Compound  Case  Method  Remark  Conduction band minimum minus the (+1/-1) transition level from the lowest formation energy over sites in each charge state (only the hydride included for -1) [eV]  Depth of the thermodynamic transition level ε(+1/-1) below the CBM, using the most stable site for each charge [eV]
interstitial H in amorphous InGaZnO4 of low density (5.53 g/cm³)  168-atom sample no. 1  HSE06 (relaxed in HSE06)  a learned potential made the glass; not checked against measurements; the RPA puts such levels lower in energy  -0.74  -0.31